- platinum monosilicide (Pnma, No. 62), substitutional H (H_Pt) in the off-centre configuration: RPBE (remark: not checked against measurements; the crystal distorts easily, so it may depend on the cell; may depend on the cell's size) formation energy relative to the most stable H site in the extreme Pt-rich limit, where a native defect has zero formation energy 0.84 eV, formation energy relative to the most stable H site in the extreme Si-rich limit, where a native defect has zero formation energy 0.00 eV, E_f − E_f,min for H sites at mid-range chemical potentials 0.26 eV
- beta-Ga2O3 (C2/m), Fe on Ga's site, on the Ga site with 6 O neighbours at a mean 2.00 Å, net spin 4 μB at charge +1 and 5 μB at charge 0: HISS (remark: the spin is unsure; such values missed their lab check) ΔE_rel at q = +1, initial geometry q = 0 1.02 eV, Huang–Rhys S of the final charge state +1 after a vertical transition at the geometry of charge state 0 23, ħΩ (charge +1, +1/0 configuration coordinate) 38 meV, ΔE_rel at q = 0, initial geometry q = +1 1.31 eV, Huang–Rhys S of the final charge state 0 after a vertical transition at the geometry of charge state +1 29, ħΩ (charge 0, +1/0 configuration coordinate) 40 meV
- Cu impurity in the coherent twin boundary (Σ3 [1-10](111) symmetric tilt) of FCC Rh, GB solute coverage = 1.33 atoms nm⁻²: r²SCAN (remark: this method missed its lab check) energy change on moving the solute from its most stable bulk Rh site to the most stable segregation site (negative if bound) -0.11 eV
- single Ag atom adsorbed at the B step edge (triangular microfacet) of Co(0001): r2SCAN+rVV10 (remark: this method missed its lab check on metal adatoms) adsorption energy at the step foot, relative to the free atom (negative = bound) -3.205 eV
- initially bare anatase TiO2(101), after replacing 5.2 O per nm² by S, 1.16 nm² surface cell: r2SCAN+rVV10 energy of the highest occupied electronic state in the slab's upper half, with the vacuum level at zero -7.11 eV, conduction band minimum of the slab's upper half relative to vacuum -5.75 eV
- indium monophosphide (F-43m, No. 216), under uniaxial compression along [111], all other stress components relaxed: GGA-PBEsol σ_true (compression positive) at compressive strain ε = 22% 15.2 GPa, σ_true (compression positive) at compressive strain ε = 23% 15.2 GPa, σ_true (compression positive) at compressive strain ε = 24% 13.8 GPa
- hydrogenated amorphous silicon, with 10% H (modelled as H12Si108), one H2 molecule, at one cell's bottleneck, in a ring of 12 Si atoms, centred 1.46 Å from the nearest atom of the undisturbed glass, closest contact H to H 1.70 Å, at the transition state: r2SCAN+rVV10 (remark: a learned potential made the glass; for the intact gas, which may also react with the glass) harmonic wavenumber ν̃ of the highest-frequency guest mode in a rigid glass matrix 4310 cm^-1, 2nd highest harmonic frequency from the guest-only partial Hessian 800 cm^-1, 3rd highest harmonic normal-mode frequency of the gas species with the glass network fixed 610 cm^-1, ω_harm of the guest (4th highest mode, fixed host) 390 cm^-1, ω_harm of the guest (5th highest mode, fixed host) 200 cm^-1
- (111) face of bare silver, ordered monolayer of the carboxylic acid C5H10O2 (R-COOH → RCOO* + ½ H2, R = butyl), molecules packed at 5.56 per nm², 2 to a cell: optB88-vdW on rev-vdW-DF2 geometries (remark: this kind of calculation missed its lab check; such changes were mostly too negative; noisy by about 0.05 eV) ΔWF upon coating -0.29 eV
- hydroxylated α-Al2O3(0001), with 15.3 bridging OH per nm², band of the C-H stretch of CH3 bonded to O (one mode per cell) at the reacting site after the step O-H* + Hf(MeCp)2Me(OMe) → O-Hf(MeCp)2(OMe)* + CH4, 1.4 nm² cell: GGA-PBEsol (remark: not checked against measurements; the product may have lower forms; rough, from few k-points) in-plane IR intensity per cell (x + y) 35 km/mol
- Ge(100)-2×1 saturated with one OH and one H per dimer (OH groups aligned on one side of the row), band of the torsion of OH bonded to Ge (one mode per cell) at the reacting site after the step O-H* + Hf(NMe2)4 → O-Hf(NMe2)3* + HNMe2, cell area 1.3 nm²: rev-vdW-DF2 (remark: the product may have lower forms) ν̃_harm 744 cm^-1
- organosilicate glass (SiCOH) with CH2 as a quarter of its bridges (modelled as Si32C16O48H32), reaction Si-O + NH3 → Si-NH2 + H-O of one molecule with one Si-O bond, mean over 3 typical bonds: r2SCAN on r2SCAN+rVV10 geometries (remark: the same calculation in r2SCAN+rVV10 missed its lab check on reaction energies; the glass is a bond-switching model) ΔE_r with respect to the isolated gas molecule and the empty glass host (exothermic if < 0) 1.48 eV
- a-InZnO (In:Zn = 2:1), O atom (bonded to 2 In and 2 Zn; 3.54 Å from the defect) at interstitial H (charge -1; as a hydroxyl; nearest metals In at 2.6 Å, Zn at 2.7 Å, In at 2.7 Å, In at 2.7 Å and Zn at 2.8 Å): r²SCAN (remark: such values missed their lab check; a learned potential made the glass; it may ionize in a larger cell; metals trap two of the electrons, and in HSE06 such forms are almost never as stable as charge +1; the sign means little, as η is near 1) C_Q(¹⁷O) 2.78 MHz, quadrupolar asymmetry parameter η_Q 0.98